With r²SCAN+rVV10, we obtain for ZB GaN containing 8.33% zinc and 8.33% hafnium (cation basis) (stress-free, one quasi-random Ga40Zn4Hf4N48 cell) an effective CN of Ga of 4.0, an average first-shell bond length of Ga of 1.949 Å, an effective CN of Hf of 4.0, an average first-shell bond length of Hf of 2.035 Å, an effective CN of Zn of 4.0 and an average first-shell bond length of Zn of 2.027 Å.
Calculations on wurtzite GaN doped with 25% Sc on the cation sites, with the dopants aligned in continuous columns along the c axis (stress-free, Ga36Sc12N48 cell) with r²SCAN+rVV10 yield an effective CN of Ga of 4.0, an average first-shell bond length of Ga of 1.954 Å, an effective CN of Sc of 4.0, an average first-shell bond length of Sc of 2.078 Å, an effective CN of N of 3.9 and an average first-shell bond length of N of 1.977 Å.
Calculations on wurtzite GaN with As on 8.33% of the anion sites (stress-free, Ga48N44As4 cell) with r²SCAN+rVV10 yield an effective CN of Ga of 3.8, an average first-shell bond length of Ga of 1.967 Å, an effective CN of N of 4.0, an average first-shell bond length of N of 1.960 Å, an effective CN of As of 4.1 and an average first-shell bond length of As of 2.311 Å.
Calculations on wurtzite Ga0.75Sc0.25N with B on 16.7% of the cation sites (stress-free, one quasi-random Ga28Sc12B8N48 cell) with r²SCAN+rVV10 yield an effective CN of Ga of 3.9, an average first-shell bond length of Ga of 1.948 Å, an effective CN of B of 3.7, an average first-shell bond length of B of 1.611 Å, an effective CN of Sc of 4.0 and an average first-shell bond length of Sc of 2.070 Å.
With r²SCAN+rVV10, we obtain for O-deficient, Ga-doped monoclinic Hf$_{0.5}$Zr$_{0.5}$O$_2$ (P21/c), 6.25% of cation sites holding Ga and 1.56% of O sites empty for charge neutrality (clamped to the polar phase's (111) plane at -2% biaxial strain, in its own lowest orientation, one quasi-random Hf15Zr15Ga2O63 cell) (remark: the monoclinic phase is strongly distorted) an effective CN of Ga of 4.8, an average first-shell bond length of Ga of 1.948 Å, an effective CN of Hf of 6.3, an average first-shell bond length of Hf of 2.109 Å, an effective CN of Zr of 6.2 and an average first-shell bond length of Zr of 2.117 Å.
With r²SCAN+rVV10, we obtain for Lu-doped rocksalt GaN with 16.7% of the cation sites substituted (stress-free, one quasi-random Ga40Lu8N48 cell) an effective CN of Ga of 5.8, an average first-shell bond length of Ga of 2.128 Å, an effective CN of Lu of 5.9, an average first-shell bond length of Lu of 2.256 Å, an effective CN of N of 5.8 and an average first-shell bond length of N of 2.144 Å.
With r²SCAN+rVV10, we obtain for GaN in the flat-layer P6_3/mmc-type hexagonal structure (planarity imposed), 8.33% of cation sites occupied by Lu (clamped to the wurtzite phase's (0001) plane at +1% biaxial strain, one quasi-random Ga44Lu4N48 cell) an effective CN of Ga of 3.1, an average first-shell bond length of Ga of 1.869 Å, an effective CN of Lu of 4.3, an average first-shell bond length of Lu of 2.142 Å, an effective CN of N of 3.0 and an average first-shell bond length of N of 1.878 Å.
With r²SCAN+rVV10, we obtain for wurtzite GaN ((0001) film at +1% biaxial strain) an effective CN of Ga of 4.0, an average first-shell bond length of Ga of 1.954 Å, an effective CN of N of 4.0 and an average first-shell bond length of N of 1.954 Å.
Calculations on Sc-substituted wurtzite GaN (16.7% cation-site substitution) ((0001) film at -1% biaxial strain, one quasi-random Ga40Sc8N48 cell) with r²SCAN+rVV10 yield an effective CN of Ga of 4.0, an average first-shell bond length of Ga of 1.943 Å, an effective CN of Sc of 4.0, an average first-shell bond length of Sc of 2.060 Å, an effective CN of N of 3.9 and an average first-shell bond length of N of 1.957 Å.
With r²SCAN+rVV10, we obtain for wurtzite GaN with Sc on 8.33% of the cation sites ((0001) film at +1% biaxial strain, one quasi-random Ga44Sc4N48 cell) an effective CN of Ga of 4.0, an average first-shell bond length of Ga of 1.957 Å, an effective CN of Sc of 4.0, an average first-shell bond length of Sc of 2.073 Å, an effective CN of N of 4.0 and an average first-shell bond length of N of 1.964 Å.
With r²SCAN+rVV10, we obtain for wurtzite GaN with Ca on 6.25% of the cation sites and compensating vacancies on 2.08% of the N sites (stress-free, one quasi-random Ga45Ca3N47 cell) an effective CN of Ga of 3.9, an average first-shell bond length of Ga of 1.943 Å, an effective CN of Ca of 3.6, an average first-shell bond length of Ca of 2.251 Å, an effective CN of N of 3.8 and an average first-shell bond length of N of 1.947 Å.
Calculations on gadolinium-doped zinc blende GaN, 8.33 at.% on the cation sublattice (stress-free, one quasi-random Ga44Gd4N48 cell) with r²SCAN+rVV10 yield an effective CN of Ga of 4.0, an average first-shell bond length of Ga of 1.953 Å, an effective CN of Gd of 4.0, an average first-shell bond length of Gd of 2.226 Å, an effective CN of N of 3.9 and an average first-shell bond length of N of 1.961 Å.
Calculations on Ga- and Nb-codoped o-ZrO$_2$ (Pca2₁), Ga at 3.12% and Nb at 3.12% of the cation sublattice (stress-free, one quasi-random Zr30GaNbO64 cell) with r²SCAN+rVV10 yield an effective CN of Ga of 5.4, an average first-shell bond length of Ga of 2.016 Å, an effective CN of Zr of 6.7, an average first-shell bond length of Zr of 2.143 Å, an effective CN of Nb of 6.3 and an average first-shell bond length of Nb of 2.038 Å.
Calculations on Ga- and Ta-codoped o-Hf$_{0.5}$Zr$_{0.5}$O$_2$ (Pca2₁), Ga at 12.5% and Ta at 12.5% of the cation sublattice (stress-free, one quasi-random Hf12Zr12Ga4Ta4O64 cell) with r²SCAN+rVV10 yield an effective CN of Ga of 5.4, an average first-shell bond length of Ga of 2.005 Å, an effective CN of Hf of 6.5, an average first-shell bond length of Hf of 2.117 Å, an effective CN of Zr of 6.4 and an average first-shell bond length of Zr of 2.128 Å.
With r²SCAN+rVV10, we obtain for Sc-substituted wurtzite GaN (41.7% cation-site substitution) ((0001) film at -2% biaxial strain, one quasi-random Ga28Sc20N48 cell) an effective CN of Ga of 4.0, an average first-shell bond length of Ga of 1.951 Å, an effective CN of Sc of 4.0, an average first-shell bond length of Sc of 2.063 Å, an effective CN of N of 3.9 and an average first-shell bond length of N of 1.990 Å.
With r²SCAN+rVV10, we obtain for calcium- and silicon-codoped wurtzite GaN, with 25% and 25% of cation sites occupied, respectively (stress-free, one quasi-random Ga24Ca12Si12N48 cell) an effective CN of Ga of 3.8, an average first-shell bond length of Ga of 1.952 Å, an effective CN of Ca of 4.1, an average first-shell bond length of Ca of 2.283 Å, an effective CN of Si of 3.7 and an average first-shell bond length of Si of 1.760 Å.
With r²SCAN+rVV10, we obtain for In-doped rocksalt Ga$_{0.75}$Sc$_{0.25}$N with 4.17% of the cation sites substituted (stress-free, one quasi-random Ga34Sc12In2N48 cell) an effective CN of Ga of 5.9, an average first-shell bond length of Ga of 2.131 Å, an effective CN of Sc of 6.0, an average first-shell bond length of Sc of 2.197 Å, an effective CN of In of 5.9 and an average first-shell bond length of In of 2.220 Å.
With r²SCAN+rVV10, we obtain for erbium-doped zinc blende GaN, 16.7 at.% on the cation sublattice (stress-free, one quasi-random Ga40Er8N48 cell) an effective CN of Ga of 4.0, an average first-shell bond length of Ga of 1.959 Å, an effective CN of Er of 4.0, an average first-shell bond length of Er of 2.188 Å, an effective CN of N of 3.8 and an average first-shell bond length of N of 1.979 Å.
With r²SCAN+rVV10, we obtain for wurtzite GaN with Mg on 4.17% of the cation sites and Nb on 2.08% of the cation sites (stress-free, one quasi-random Ga45Mg2NbN48 cell) an effective CN of Ga of 4.0, an average first-shell bond length of Ga of 1.945 Å, an effective CN of Mg of 4.0, an average first-shell bond length of Mg of 2.039 Å, an effective CN of Nb of 4.0 and an average first-shell bond length of Nb of 1.950 Å.
With r²SCAN+rVV10, we obtain for In-substituted wurtzite GaN (33.3% cation-site substitution) ((0001) film at -3% biaxial strain, one quasi-random Ga32In16N48 cell) an effective CN of Ga of 4.0, an average first-shell bond length of Ga of 1.933 Å, an effective CN of In of 4.0, an average first-shell bond length of In of 2.103 Å, an effective CN of N of 3.8 and an average first-shell bond length of N of 1.972 Å.
Calculations on yttrium-doped zinc blende GaN, 41.7 at.% on the cation sublattice (stress-free, one quasi-random Ga28Y20N48 cell) with r²SCAN+rVV10 yield an effective CN of Ga of 4.0, an average first-shell bond length of Ga of 1.981 Å, an effective CN of Y of 4.0, an average first-shell bond length of Y of 2.234 Å, an effective CN of N of 3.6 and an average first-shell bond length of N of 2.046 Å.
Calculations on calcium- and tin-codoped wurtzite GaN, with 16.7% and 16.7% of cation sites occupied, respectively (stress-free, one quasi-random Ga32Ca8Sn8N48 cell) with r²SCAN+rVV10 yield an effective CN of Ga of 3.9, an average first-shell bond length of Ga of 1.960 Å, an effective CN of Ca of 4.0, an average first-shell bond length of Ca of 2.276 Å, an effective CN of Sn of 3.9 and an average first-shell bond length of Sn of 2.064 Å.
With r²SCAN+rVV10, we obtain for GaN in the flat-layer P6_3/mmc-type hexagonal structure (planarity imposed), 16.7% of cation sites occupied by Lu (clamped to the wurtzite phase's (0001) plane at -2% biaxial strain, one quasi-random Ga40Lu8N48 cell) an effective CN of Ga of 3.1, an average first-shell bond length of Ga of 1.842 Å, an effective CN of Lu of 4.2, an average first-shell bond length of Lu of 2.141 Å, an effective CN of N of 3.0 and an average first-shell bond length of N of 1.864 Å.
With r²SCAN+rVV10, we obtain for strontium- and titanium-codoped wurtzite GaN, with 8.33% and 8.33% of cation sites occupied, respectively (stress-free, one quasi-random Ga40Sr4Ti4N48 cell) an effective CN of Ga of 3.9, an average first-shell bond length of Ga of 1.952 Å, an effective CN of Sr of 4.0, an average first-shell bond length of Sr of 2.384 Å, an effective CN of Ti of 4.0 and an average first-shell bond length of Ti of 1.951 Å.